Formula; System; Functional; Remark; Result
a Si vacancy near the interface of SiO2 on Si0.75Ge0.25(001) strained to Si; 2.2 Å into the Si0.75Ge0.25 from interface 1, at a site bonded to 1 Ge + 3 Si; HSE; "one site in one model; the carrier is trapped on other atoms nearby; its rebonding leaves an atom further out short of a bond; this method missed its lab check"; isotropic hyperfine coupling constant A_iso of the 29Si nucleus with the most spin density, charge state -1 -424.4 MHz
V_N near the Si₃N₄/GaN interface on the polar faces of GaN; 1.8 Å into the amorphous Si3N4 from interface 2, the N face, (000-1), of GaN against Si3N4, at a site bonded to 3 Si; HSE; "one site in one model; this method missed its lab check"; isotropic hyperfine coupling constant A_iso of the 29Si nucleus with the most spin density, charge state +2 -868.2 MHz